First-principles data

1. ZrO2(-111) (monoclinic, clean surface), surface Zr atom (bonded to 6 O, and to N of the adsorbate; 0.9 Å below the adsorbate-free surface's top heavy atom; one of 2 alike) beside intact adsorbed Sn(NMe2)4, adsorption density 0.75 nm⁻²: r²SCAN on r²SCAN+rVV10 geometries (remark: less sure, as electrons probably drifted into a level that the hole pulls down) net Bader charge of the core-ionized zirconium atom, core-hole charge included 2.63 e
2. amorphous indium zinc oxide with an atomic In:Zn ratio of 2:1, Zn atom (bonded to 4 O; 3.24 Å from the defect) at an O vacancy holding two H (charge 0; as two H on metals; the missing O was bonded to 2 In and 2 Zn; nearest metals Zn at 2.1 Å, In at 2.3 Å, In at 2.5 Å, In at 3.0 Å and Zn at 3.3 Å): LAK on r²SCAN geometries (remark: such values missed their lab check; a learned potential made the glass; includes a lasting rearrangement of the glass; the sign means little, as η is near 1) C_Q(⁶⁷Zn) 9.2 MHz
3. Si2H6 adsorbed on Mo(321) precovered with 7.2 Cl per nm², 1.11 nm² cell: r²SCAN+rVV10//rev-vdW-DF2 (remark: the same calculation in rev-vdW-DF2 missed its lab check on clean surfaces; the layer rearranges into a higher form than its reference, and a lower one may exist; an adsorbed state may be short-lived; it may split as it lands) adsorption energy E_ads (negative = bound) -1.23 eV, shift in adsorption energy vs. the clean surface (positive if weaker) 1.94 eV
4. α-Al2O3 (R-3c), Y on Al's site next to a vacancy of O, net spin 0 μB at charge +2 and 1 μB at charge +1, in a metastable form at charge +2: DD-r²SCAN (remark: such values missed their lab check) free-to-bound emission linewidth at 0 K (electron capture in charge state +2) 0.74 eV, PL band width W(0 K) for hole capture by the +1 state 0.76 eV
5. O vacancy with added H and Cl near the interface of Si4O5N2 on Si(001), z = 0.3 Å into amorphous Si4O5N2, with z = 0 at interface 1: HISS (remark: one site in one model; its depth differs with its charge; not checked against measurements) E_bind (free H and Cl atom reference, >0 = bound), q = 0 in both initial and final states 5.35 eV, binding energy (positive if bound) relative to a free H atom and a free Cl atom (Fermi level at the VBM of Si) 5.35 eV, binding energy (positive if bound) relative to a free H atom and a free Cl atom (Fermi level at mid-gap of Si) 5.35 eV, binding energy (positive if bound) relative to a free H atom and a free Cl atom (Fermi level at the CBM of Si) 5.35 eV
6. bare (100) facet of NiO, etch step *OH + *OH → *O + H2O(g) (H2O forming from OH and a neighbouring OH; once the site has reacted with 2 HBr), in-plane supercell area: 1.38 nm2: RPBE//r²SCAN+rVV10 (remark: not checked against measurements; a higher saddle may lie on the way; includes a rearrangement after desorption; no Hubbard U; the initial surface may have a lower form) largest cumulative energy rise from any state to a later one on the reaction and desorption pathway 0.83 eV
7. VN (P-6m2), vacancy-assisted niobium migration, V-site substitutional–vacancy pair, vacancy also on the V site: DFT (r2SCAN) (remark: this method missed its lab check) diffusion activation energy at constant vacancy concentration 2.26 eV
8. 4H-SiC, complex formed by a sulfur atom occupying a carbon lattice site and a titanium atom occupying a silicon lattice site (S_C–Ti_Si), 4H polytype, charge +1, spin 1/2, on the quasi-cubic site of C and the quasi-cubic site of Si, about Cs symmetry, nucleus: C with 3 Si at 1.83 to 1.84 Å and 1 Ti at 2.04 Å, 2.04 Å from the atom with the most spin, mean of 2 alike: hybrid DFT (HSE06) (remark: not fully relaxed) isotropic HFCC for ¹³C -8.18 MHz, ¹³C anisotropic hyperfine parameter b (A∥ = a + 2b) 2.39 MHz, Voronoi spin population of the atom 0.026 electrons, site-projected net spin of s character (PAW sphere) -0.001 electrons, spin-up minus spin-down p occupation in the atom's PAW sphere 0.003 electrons
9. amorphous In-Zn oxide (In:Zn = 1:2), Zn atom (bonded to 4 O; 3.22 Å from the defect) (the lower in shift of 2 such) at an O vacancy (charge 0; the missing O was bonded to 2 In and 2 Zn; nearest metals In at 1.7 Å, Zn at 2.1 Å, Zn at 2.4 Å, In at 2.6 Å and Zn at 3.2 Å): DFT (r2SCAN) (remark: not checked against measurements; a learned potential made the glass; it may ionize in a larger cell; with the core hole its sign may differ) ΔEB(Zn 1s, initial state) with respect to the pristine-film Zn average 0.18 eV, initial-state ΔBE(Zn 1s) vs. the same atom without the defect -0.01 eV
10. amorphous InGaZnO4 of low density (5.53 g/cm³), Zn atom (bonded to 4 O; 3.50 Å from the defect) at an O vacancy with one H 2.6 Å away (charge -1; as H on metal; the missing O was bonded to 2 In and 1 Zn; the metals nearest to the vacant site are In at 1.5 Å, In at 1.9 Å, Zn at 3.3 Å, Zn at 3.4 Å and Zn at 3.5 Å): LAK on r²SCAN geometries (remark: such values missed their lab check; a learned potential made the glass; the structure isn't a minimum in HSE06; metals trap two of the electrons, and in HSE06 such forms are almost never as stable as charge +1) C_Q(⁶⁷Zn) 28.4 MHz
11. the aqueous equilibrium [Pt(C6H5N3)(H2O)3]²⁺ ⇌ [Pt(C6H5N3)(OH)(H2O)2]⁺ + H⁺, ligand, in any protonation state: benzotriazole: r²SCAN-D4/SMD//B3LYP-D4 with no outer waters and a literature proton hydration energy (remark: the same calculation in ωB97M-V/SMD missed its lab check; the method's mean absolute error on like measurements is 4.0 log units) −log Ka at 25 °C -3.0
12. GaP (F-43m) with Be replacing 3.12% of the Ga atoms (7.7×10²⁰ cm⁻³), periodically doped with neutral impurities, r2SCAN cell parameters from before doping, excluding SOC: LAK on r²SCAN geometries (remark: not checked against measurements) penetration of the Fermi level into the valence band 0.204 eV, energy difference between the conduction band edge and the Fermi level (Ec − EF) 2.448 eV
13. NbAl3 (I4/mmm), Hf migration by the vacancy mechanism, on Al's site, paired with a vacancy of Al, rich limits set by the pure elements or spontaneous vacancies, ignoring other compounds: PBEsol on r²SCAN geometries (remark: the same calculation in r2SCAN missed its lab check; an upper bound; diffusion in real samples may be far faster) Ea for diffusion, equilibrium cv, Nb-rich 2.79 eV, Ea for diffusion, equilibrium cv, Al-rich 3.36 eV
14. reaction Mo((CH3)3CN)2* → Mo(CH3C(CH2)(CH3)N)((CH3)3CN)* + H* on Si-terminated Mo5Si3(110): RPBE//rev-vdW-DF2 reaction barrier measured from the adsorbed reactant 1.29 eV
15. bare (10-10) face of beta-Si3N4, surface N atom (bonded to 3 Si, and to Hf of the adsorbate; 0.3 Å above the adsorbate-free surface's top heavy atom) beside intact adsorbed Hf(NMe2)4, adsorption density 0.76 nm⁻²: HSE06 ΔSCF on r²SCAN+rVV10 geometries (remark: its lab check passed, but had no case like this; at best metastable, as a reacted form is lower; a bond of the surface opens) N 1s BE (vs. E_vac of the adsorbate-free surface, one-point calibration to experiment) 404.32 eV, N 1s chemical shift referenced to the substrate's own N 1s line 0.73 eV
16. NbOI2-type NbOClI monolayer with Cl-bridged metal dimers (Cl and I alternating on the bridges), optimized from a polar starting geometry: PBEsol with spin-orbit coupling (remark: not checked against measurements) valence band maximum relative to the vacuum above (at X) -5.716 eV, E_CBM at Y w.r.t. the vacuum above the top surface -5.016 eV
17. P on Si's site with added H near the interface of HfO2/SiO2 on Si(001), 7.2 Å deep in Si, interface 1, top SiO2/Si(001) interface: TASK (remark: one site in one model; shallow levels aren't counted; the passivant doesn't stay bonded at the defect) stable defect charge at EF − EV = 0, with EV that of Si 2 e, stable defect charge at the n-type limit of the Si gap (EF = E_CBM) 0.00 e
18. argutite (GeO2), iridium atom occupying a germanium lattice site (Ir_Ge): r²SCAN with HSE06 band edges (remark: such peaks were too low in GaN) PL peak position for radiative electron capture by the +1 charge state 1.43 eV
19. gaseous Ta(CF3)Cl4, name: tetrachloro(trifluoromethyl)tantalum: G0W0@ωB97X-D3(BJ)//ωB97X-D3(BJ) (remark: not checked against measurements) IE of occupied level 19, numbered from the top with degenerate levels merged 25.2 eV, IE of occupied level 20, numbered from the top with degenerate levels merged 25.8 eV, IE of occupied level 21, numbered from the top with degenerate levels merged 37.9 eV, IE of occupied level 22, numbered from the top with degenerate levels merged 40.3 eV
20. bare bixbyite Y2O3(111), etch step *OH + *OH → *O + H2O(g) (H2O forming from OH and a neighbouring OH; once the site has reacted with 2 HBr), 1.94 nm² cell: transition-state theory on r²SCAN+rVV10 (remark: not checked against measurements; the initial surface may have a lower form; the products lie above the transition state; the saddle may be that of another motion) log10(k/s⁻¹) for barrier crossing at 25 °C -24.2, log10(k/s⁻¹) for barrier crossing at 250 °C -8.1, log10(k/s⁻¹) for barrier crossing at 600 °C 0.5
21. bond cleavage in Si2Cl6* giving SiCl2SiCl3* + Cl* on Si-terminated C54-TiSi2(111) after preadsorption of 8.8 Br atoms nm⁻², periodic surface cell of 1.36 square nanometres: harmonic transition-state theory on r²SCAN+rVV10//rev-vdW-DF2 (remark: the same calculation in rev-vdW-DF2 missed its lab check on clean surfaces' barriers; the layer has a lower arrangement that the search missed; the barrier may be too high, as the path starts above the reactants' lowest state; the surface itself rearranges; counts from the reactant's rearranged layer; the top may be too high, as its layer is in a higher form than the reactant's; the search may have missed a lower arrangement of the layer; may include a further rebuilding of the surface; the layer is metastable; the barrier may be too low, as DFT didn't follow the whole path; may be too fast, as any rise to the separated fragments isn't counted) decadic logarithm of the reactive sticking coefficient at 300 °C in the absence of blocking by the layer -30.9
22. Ti occupying an Al site at the coincidence-site-lattice Σ9 (221)[1-10] symmetric tilt boundary in CsCl-type RuAl, most favorable segregation site, 1 solute per 0.80 nm²: DFT (r2SCAN) shortest Ti–Ru interatomic distance involving the solute 2.51 angstrom, shortest Ti–Al interatomic distance involving the solute 2.93 angstrom, QTAIM charge of the Ti solute 1.49 e, Hirshfeld spin moment of the Ti solute 0.00 Bohr magnetons, V_Vor(Ti solute) 16.3 Å^3
23. protonolysis reaction TaCl5 + CH3C(O)OH → Ta(CH3C(O)O)Cl4 + HCl in the gas phase: transition-state theory with Eckart tunneling on ωB97M-V//ωB97X-D3(BJ) (remark: this method missed its lab check on rates; part of the path wasn't followed, so the barrier may be higher; overstated, as the saddle lies below the reactants) log10 P_rxn (per collision, T = 100 °C, high-pressure limit) -3.2, log10 P_rxn (per collision, T = 200 °C, high-pressure limit) -3.5, log10 P_rxn (per collision, T = 300 °C, high-pressure limit) -3.7, log10 P_rxn (per collision, T = 400 °C, high-pressure limit) -3.7
24. SMoSe/SeMoS bilayer of Janus MoSSe in the AbA BcB configuration, in-plane lattice strained -2% along both axes, site letters run upward, cations lowercase and anions uppercase: DFT-LDA (remark: not checked against measurements) valence band edge Ev relative to the vacuum above the top surface -6.178 eV, CBM energy referenced to the top-surface vacuum level -4.835 eV
25. NiAl (Pm-3m), vacancy-assisted calcium migration, from substitutional Ca on the Ni sublattice plus an Ni vacancy, the most stable pair having Ca on an Al site: PBEsol on r²SCAN geometries (remark: not checked against measurements; a lower resting form in this method isn't counted; may not be converged with the cell's size; the host rearranges differently round the pair and the lone vacancy) vacancy–solute binding energy, positive for attraction 0.12 eV
26. Si(100)-2×1 slab with the dangling bond of every dimer atom saturated by one H, reaction Si-H* + GeBr4 → Si-GeBr3* + HBr (ligand exchange on a hydrogen-ended surface), computational cell spanning 1.18 nm^2: rev-vdW-DF2//r²SCAN+rVV10 (remark: not checked against measurements) reactant adsorption energy (negative if bound) -0.43 eV, ΔE from infinitely separated reactants to infinitely separated products -0.29 eV, energy change on going from infinitely separated reactants to surface-bound products, before any desorb -0.48 eV, ΔE for desorption of the volatile product 0.20 eV
27. a 3-atom Al cluster on bare rutile TiO2(110), unreacted with the surface: DFT (PBEsol) (remark: the same calculation in r2SCAN+rVV10 missed its lab check; an atom lies within the surface; the lowest form lies wholly beneath the top layer; the two forms lie at unlike depths, so it's no preference of shape; depends on the slab's thickness) energy of the heaped or upright form relative to the flat-lying form 2.98 eV
28. the aqueous cleavage of the Ta-O bond of TaO(OH)2-OTaO(OH)2 (a cluster model of Ta2O5) by oxalic acid, 3 further explicit waters, etchant at 1 mol/L, a path on which the metal first binds the new group: ωB97M-V/SMD//B3LYP-D4 (remark: this method missed its lab check; includes the metal's uptake of water; the metal may hold too few waters; forms with a further bridge, which can be much lower, were left out) ΔG of the reactant complex vs. separated reactants (25 °C) -81.2 kJ mol⁻¹, G(TS1) − G(separated reactants) for Ta–O formation at 25 °C -79.0 kJ mol⁻¹, Gibbs free energy of the first intermediate (bond intact, new non-water ligand on the metal) relative to the separated reactants at 25 °C -116.4 kJ mol⁻¹, Gibbs free energy change ΔG on going from the separated reactants to the second TS (Ta–O bond formation) at 25 °C -82.9 kJ mol⁻¹, relative Gibbs energy ΔG of INT2 (bond uncleaved, incoming non-water group bound to the metal, 25 °C, separated reactants as zero) -153.8 kJ mol⁻¹, Gibbs free energy of TS3 (2 H transfers) relative to the separated reactants at 25 °C -93.9 kJ mol⁻¹
29. the reaction AlH(hfac)* → AlH* + hfac* on Al/Cu-terminated θ-CuAl2(101), hfac: hexafluoroacetylacetonate: rev-vdW-DF2 (remark: this method puts whole depositions too far uphill; the surface itself rearranges) energy change of the surface reaction, each species adsorbed on its own 0.92 eV
30. reaction Hf(N(CH3)2)CpN* + H* → HfCpN* + HN(CH3)2* on Hf/N-terminated HfN(100): rev-vdW-DF2 (remark: this method puts whole depositions too far uphill) energy change of the surface reaction, each species adsorbed on its own 1.40 eV
31. Si dangling bond with three N back-bonds plus an added H atom near the interface between Si3N4 and GaN(1-100), z = 4.5 Å into amorphous Si3N4, with z = 0 at interface 1: hybrid DFT (HSE06) (remark: one site in one model) net spin moment, q = 0 0.00 Bohr magnetons
32. SiO2/GaN (polar faces), Ga atom (bonded to 3 N at 1.85 to 1.87 Å; 0.0 Å from the defect's centre; 1.1 Å into the GaN from the interface at the Ga face (0001) of GaN) at a Ga dangling bond (backed by three N) (charge +1; 1.1 Å into the GaN from the interface at the Ga face (0001) of GaN) in a stack: HSE06 ΔSCF (remark: atoms' shifts narrowly missed their lab check; one small model of the interface) Ga 2p core-level shift (CLS) from the mean binding energy inside the GaN in the absence of the defect 1.37 eV